Calculations on Pb2Mn3H2P4O16 (P2_1/c) with r2SCAN+U yield an electron mass (at 10° from the normal to the ab plane) of 1.4 m_e, an electron mass (along b) of 2.0 m_e and an electron mass (at 10° from a) of 3.1 m_e.

Calculations on the Hf-Ni-Ga compound HfNi3Ga2 (P6_3/mmc) with DFT (r2SCAN) yield a plasma frequency of 4.06 eV, a rms Fermi velocity of 3.66 ×10⁵ m/s, a resistivity times mean free path of 11.9 ×10⁻¹⁶ Ω m², a lowest plasma frequency of 3.11 eV, a highest plasma frequency of 4.46 eV and a resistivity times mean free path along best axis of 10.6 ×10⁻¹⁶ Ω m².

With DFT (r2SCAN), we obtain for the La-Mg-Ga compound La2MgGa6 (P-3m1) an elastic constant (C11) of 115 GPa, an elastic constant (C12) of 36.1 GPa, an elastic constant (C13) of 43.5 GPa, an elastic constant (C33) of 139 GPa, an elastic constant (C44) of 54.3 GPa and an elastic constant (C14) of -5.6 GPa.

With DFT (r2SCAN), we obtain for the Ca-Pd-Sn compound CaPdSn2 (Cmcm) a volume of 23.2 Å³/atom.

With DFT (r2SCAN), we obtain for the Ta-Nb-Mo compound Ta5Nb6Mo (Cmmm) a nearest neighbours (Nb–Mo) of 2.80 Å and a nearest neighbours (Ta–Nb) of 2.82 Å.

Calculations on Ca2InNbO6 (calcium indium niobium oxide) (P2_1/c) with DFT (r2SCAN) yield a bulk modulus of 162 GPa.

Calculations on SrLuCuTe3 (strontium lutetium copper telluride) (Cmcm) with r2SCAN+rVV10 yield a volume of 28.6 Å³/atom.

With r2SCAN+rVV10, we obtain for Ba3La2UP6 (barium lanthanum uranium phosphide) (C2/m) an electron mass (along b) of 6.4 m_e, an electron mass (at 4° from a) of 7.0 m_e and an electron mass (at 4° from the normal to the ab plane) of 8.5 m_e.

With DFT (r2SCAN), we obtain for PaFe2B6 (protactinium iron boride) (Immm) a formation energy of -0.48 eV/atom.

Calculations on Ni-diopside (NiCaSi2O6) with r2SCAN+U yield an electrons per atom (filled shells, Ni 3d) of 8.2, a band centre from the valence band top (filled shells, Ni 3d) of -2.02 eV, an electrons per atom (filled shells, Si 3p) of 0.9, a band centre from the valence band top (filled shells, Si 3p) of -4.95 eV, an electrons per atom (filled shells, O 2p) of 5.2 and a band centre from the valence band top (filled shells, O 2p) of -3.18 eV.

With DFT (r2SCAN), we obtain for the Cu-Zn-In compound CuZn2In (P2_1/m) a unscreened plasma energy of free electrons of 7.67 eV, a least unscreened plasma energy over polarisations of 6.74 eV, a lowest plasmon of 11.96 eV, a plasmonic quality −ε1/ε2 at 633 nm of 0.95, a sunlight absorbed by an opaque piece of 18 % and a daylight through a 10 nm film of 12 %.

Calculations on the Yb-Au-Zn compound YbAuZn (Pnma) with DFT (r2SCAN) yield an elastic constant (C11) of 99.1 GPa, an elastic constant (C12) of 56.1 GPa, an elastic constant (C13) of 48.7 GPa, an elastic constant (C22) of 120 GPa, an elastic constant (C23) of 90.0 GPa and an elastic constant (C33) of 108 GPa.

Calculations on Cu3Pb2B4O11 (P2/c) with r2SCAN+U yield an energy above hull of 7 meV/atom, a density of 5.80 g/cm³ and a formation energy with spin-orbit coupling of -1.853 eV/atom.

With r2SCAN+rVV10, we obtain for BiCdSrK2Sb (Pmc2_1) a hole mass (along c) of 0.36 m_e, a hole mass (along a) of 0.40 m_e and a hole mass (along b) of 2.2 m_e.

With DFT (r2SCAN), we obtain for GeNb2O6 (R3) a volume of 13.6 Å³/atom.

With DFT (r2SCAN), we obtain for FrNa2P (francium sodium phosphide) (Pmmn) a r2SCAN gap without the coupling of 0.48 eV.

Calculations on K4GeBr6 (P4/mnc) with r2SCAN+rVV10 yield an energy above hull of 24 meV/atom, a cohesive energy of 3.10 eV/atom and a density of 3.39 g/cm³.

Calculations on BaMnF6 (barium manganese fluoride) (R-3m) with r2SCAN+U yield a shear modulus of 27.1 GPa, a Young's modulus of 70.6 GPa, a Poisson ratio of 0.30, a density of 4.61 g/cm³, a hydrostatic bulk modulus of 59.5 GPa and a universal anisotropy index of 0.63. Measurements on it find a density of 4.58 g/cm³ (BaGeF6 type, X-ray density).

Calculations on Mg3Li2GeSi (R3m) with DFT (r2SCAN) yield an electron density of states mass of 0.66 m_e, an effective density of conduction states at 300 K of 1.3e+19 per cm³, a distance to the next conduction band of 0.70 eV, a hole mass of 0.34 m_e, a hole density of states mass of 1.8 m_e and an effective density of valence states at 300 K of 6.2e+19 per cm³.

With r2SCAN shifted to the HSE06 gap, we obtain for CsGdN4H8 (Cc) an onset of direct absorption at 1 per μm of 4.09 eV, a calculated onset above band gap of 0.12 eV, an onset of direct absorption at 10 per μm of 5.33 eV, a direct absorption at 589 nm of 0.00 per μm and an efficiency of an ideal solar cell 0.5 μm thick by direct absorption of 0.0 %.

Calculations on Y3AgCd3Ga2 (P-62m) with DFT (r2SCAN) yield a wavelength (dip in reflectance) of 740 nm and a reflectance (dip in reflectance) of 49 %.

Calculations on SnV4S8 (tin vanadium sulfide) (F-43m) with DFT (r2SCAN) yield a gap slope with pressure of -14.5 meV/GPa, a calculated gap slope with log volume of 0.87 eV, a calculated least direct gap slope with log volume of 0.61 eV, a log moment slope with log volume of 1.04 and a hydrostatic bulk modulus of 59.9 GPa.

With hybrid DFT (HSE06), we obtain for BaPa2Se5 (I4/mcm) a sizes of the largest moments within atomic spheres (Pa) of 0.89 μB.

Calculations on the Ca-Pt-Au compound Ca4Pt3Au (P4/mmm) with DFT (r2SCAN) yield a volume of 21.5 Å³/atom.